First-principles data

crystal & symmetry & system & method & result \\
\hline
CdHgZn2S4 & P3m1 & +3% biaxial strain in the (0001) plane, other dimensions held & GGA-PBEsol & hole effective mass (harmonic mean over directions) 0.329 m_e; elastic strain energy 15.97 meV per atom; mean in-plane normal stress in the tension-positive convention 3.835 GPa \\
ordered Mg0.5Zn0.5SiO3 & C2/c & - & GGA-PBEsol & hole effective mass (harmonic mean over directions) 4.848 m_e \\
YInN2 & Cmmm & - & GGA-PBE & hole effective mass (harmonic mean over directions) 0.497 m_e \\
ordered AlAs0.5Sb0.5 & R3m & - & revTPSS & hole effective mass (harmonic mean over directions) 0.224 m_e \\